Calculated properties

At the Stillinger-Weber (force field) level, Cd5Hg2Te7 (R3m) shows a lowest Γ-point phonon frequency excluding acoustic modes (imaginary reported as negative) of 19.27 cm-1.

At the optPBE-vdW level, Ni3Au2CuSn2 (Pm) (under uniaxial strain of +2.4% in the [100] direction, other dimensions fixed) shows a DOS within ~0.2 eV of EF of 0.573 states/eV per atom.

According to DFT-LDA, C9H9ClO3 (P2_1) (under 1 GPa pressure) has a hole eff. mass (directional harmonic avg.) of 2.233 m0.

At the r2SCAN meta-GGA level, Nb4WCr3N4 (Amm2) (uniaxial strain ε = -0.5% along [100]) shows an a-axis lattice constant of 3.019 Å, a unit cell dimension b of 6.071 Å, a lattice parameter c of 14.96 Å, a crystallographic density Dx of 9.294 g/cm^3, a nearest-neighbor distance averaged over all atoms of 2.094 Å and a minimum first-shell coordination distance d_min of N of 2.031 Å.

According to HSE12s, Sc2Ge3S3Te3 (R3m) has a computed band-gap energy of 0.00 eV.

At the MACE-MPA-0 (machine-learned potential) level, TiRuPt2Si5 (P3m1) shows a volume of 16.2 Å³ per atom.

At the DFT-LDA level, TiAgAl (P6_3/mmc) shows an elastic modulus C33 of 199.6 GPa, an elastic modulus C44 of 54.70 GPa, a polycrystalline Poisson's ratio ν (Hill average) of 0.291, a polycrystalline longitudinal sound velocity of 5.876 km s⁻¹, a transverse elastic wave velocity in the polycrystal of 3.192 km s⁻¹ and an elastic Debye temperature θD of 423.7 K.

According to rigid-ion Morse (force field), CaTiGe2O7 (C2) has a volume of 12.7 Å³ per atom.

According to r2SCAN meta-GGA, BaTaO3 (Pm-3m) has a DOS within ~0.2 eV of EF of 0.236 states/eV per atom, a GH of 101.7 GPa, a Hill-averaged Young's modulus of 260.0 GPa, an elastic modulus C11 of 377.0 GPa, an elastic modulus C12 of 105.3 GPa and an elastic modulus C44 of 83.62 GPa.

According to HSEsol+SOC, Nb2TiTaC4 (P3m1) (remark: doubtful) has a DOS within ~0.2 eV of EF of 0.338 states/eV per atom.

At the r2SCAN meta-GGA level, Nb5VRhNi (Pmm2) shows a volume of 16.1 Å³ per atom.

According to r2SCAN meta-GGA, Sn6S2PoTe3 (C2/m) (uniaxial strain ε = +1.5% along [010]) has a reflectance R at λ = 589 nm of 66.54 %, a refractive index at a wavelength of 589 nm of 4.151, an extinction coefficient k at 589 nm of 4.806, a refractive index at a wavelength of 193 nm of 1.230 and an extinction coefficient k at 193 nm of 1.517.